{"compound": "Sn3Te2", "space_group": "P2_1/m, no. 11", "method": "DFT (r2SCAN)", "remark": "doubtful: it includes the strain energy of another functional's geometry", "ΔHf [eV atom⁻¹]": -0.03}